First-principles data

[HSE06 hybrid DFT] TaLaBa2O6 (space group R-3), under biaxial strain of -1.5% in the (11-20) plane, other dimensions fixed (remark: doubtful: the cells may differ in a second way, such as a distortion that only some of them made, so their differences needn't come from the stated change): shortest distance from Ba to its first shell of neighbours = 2.646 Å, longest distance from Ba to its first shell of neighbours = 2.726 Å
[r2SCAN meta-GGA] BaAgN (space group C2/c): shortest distance from Ba to its first shell of neighbours = 2.762 Å, longest distance from Ba to its first shell of neighbours = 2.951 Å
[r2SCAN meta-GGA] BaSrGeAs2 (space group P21): shortest distance from Ba to its first shell of neighbours = 3.235 Å, longest distance from Ba to its first shell of neighbours = 3.795 Å
[r2SCAN meta-GGA] Ba3Ga4Ge2 (space group C2/m), +1.5% biaxial strain in the (001) plane (remark: doubtful): shortest distance from Ba to its first shell of neighbours = 3.555 Å
[r2SCAN meta-GGA] Cu6Ba3SiGe2 (space group C2/m): shortest distance from Ba to its first shell of neighbours = 3.168 Å, longest distance from Ba to its first shell of neighbours = 3.732 Å